| crystal | symmetry | case | functional | remark | result |
|---|---|---|---|---|---|
| wurtzite GaN | P6_3mc | Mn(Ga)–Sn(Ga) center, μ_tot(q = +2) = 3 μB, μ_tot(q = +1) = 4 μB | DFT (r2SCAN) | the pair isn't bound at some charges; such energies were too low in their lab check | E_em for electron capture at q = +2 (vertical, if radiative) 1.36 eV; vertical optical ionization energy, hole to the valence band, initial charge state +2 1.00 eV |
| rutile TiO2 | P42/mnm | Pt on Ti's site, net spin 1 μB at charge +1 and 0 μB at charge 0 | DD-r2SCAN | depends on the cell's size; such values missed their lab check | E_em for electron capture at q = +1 (vertical, if radiative) 1.88 eV; vertical optical transition energy for electron ionization at q = 0 3.41 eV |
| monoclinic HfO2 | - | C(O)–V(O) center, at O sites with 4 Hf neighbors (average 2.20 Å) and 3 Hf neighbors (average 2.08 Å), spin moment 1 μB in the -1 charge state and 0 μB in the -2 charge state, with the -2 charge state in a metastable structure | DFT (r2SCAN) | the host also self-traps holes; such energies were too low in their lab check | vertical transition energy for radiative hole capture, initial charge state -2 3.29 eV |
| HfZrO4 | Pc | vacancy of O next to interstitial H, on the O site with 1 Hf + 2 Zr neighbours at a mean 2.11 Å, net spin 1 μB at charge -2 and 0 μB at charge -3 | DD-r2SCAN | the host also self-traps holes; such values missed their lab check | vertical transition energy for radiative hole capture, initial charge state -3 4.81 eV |
| c-Si | - | Zn(Si)–Si(i) center, μ_tot(q = +2) = 0 μB, μ_tot(q = +1) = 1 μB | HISS | it has rearranged away from the named sites; such values missed their lab check | E_em for electron capture at q = +2 (vertical, if radiative) 0.88 eV; vertical optical transition energy for electron ionization at q = +1 0.90 eV; vertical transition energy for radiative hole capture, initial charge state +1 0.51 eV; vertical optical ionization energy, hole to the valence band, initial charge state +2 0.54 eV |
| monoclinic Ga2O3 | - | C(O)–V(O) center, at O sites with 3 Ga neighbors (average 1.91 Å) and 4 Ga neighbors (average 2.01 Å), spin moment 1 μB in the +1 charge state and 0 μB in the 0 charge state, with the +1 charge state in a metastable structure | HISS | one charge is never the lowest (negative U); the host also self-traps holes; such values missed their lab check | vertical transition energy for radiative hole capture, initial charge state 0 1.67 eV; vertical optical ionization energy, hole to the valence band, initial charge state +1 4.58 eV |